Calculated properties

RbKNaTaSe4 [I-4] / AM05 / E_f: -1.10 eV per atom
ordered Mg0.2Zn0.8S0.6Te0.4 [Imm2] / TASK / calculated minimum direct energy gap: 2.554 eV
GeSSb2 [I-42d] / PET-MAD-S 1.6 (machine-learned potential) / frequency of the lowest Γ-point optical mode (negative values denote imaginary frequencies): -142.6 cm⁻¹
LiRhF4 [Cmmm] / HSE06+D3(BJ) / E_f: -2.20 eV per atom